DFT results

Compound  Symmetry  Method  Volume [Å³ per atom]
monoclinic Cu1 In1 Te3 Ti1  P21/m  r²SCAN+rVV10  26.1
TlYCdCl6  P-31c  r²SCAN+rVV10  30.3
SrMnAl11  C2/m  r²SCAN  17.5
triclinic Ba1 Cu1 O8 S2  P-1  r²SCAN  12.8
hexagonal La2O2(CN2) (lanthanum dioxymonocyanamide)  P63/mmc  r²SCAN  16.6
hexagonal Al1 In1 S3  P61  r²SCAN  23.8
orthorhombic LaC6N9 (lanthanum dicyanamide)  Cmcm  r²SCAN  15.1
Os2B3  P63/mmc  r²SCAN  9.6
trigonal Ce1 La1 O2 S1  P3m1  r²SCAN  19.4
cubic Ir2 Ti1 Y1  Fm-3m  r²SCAN  17.4
monoclinic Ru1 Si2 Y2  C2/m  r²SCAN  19.8
monoclinic F8 Mo1 Na2 Y1  P2/m  r²SCAN+U  12.9